Compound & Space group & Case & Functional & Remark & Result \\
\hline
Cs2AgCl7 & I4/mmm & +0.8% uniaxial strain along [001] & r²SCAN & - & mean transverse strain -0.066 % \\
Ra2AsI & R-3m & -3% uniaxial strain along [11-20] & r²SCAN & without LO-TO splitting & highest zone-center phonon frequency 135 cm⁻¹ \\